DFT results

Compound & Case & Functional & Remark & Energy relative to the bulk β (C2/m) phase and free H2O at 0 K [meV per cation] & Energy of the crystal that it was cut from relative to the bulk β (C2/m) phase [meV per cation] \\
\hline
free-standing α-Ga$_{2}$O$_{3}$(01$\bar{1}$2) slab (corundum, R$\bar{3}$c) with 8 cation layers & indexed in a 5.0 × 5.0 × 13.4 Å basis, double-sided H$_{2}$O adsorption, 1 per side per 27 Å² cell & r²SCAN on r²SCAN+rVV10 geometries & not checked against measurements & 167.5 & 28.6 \\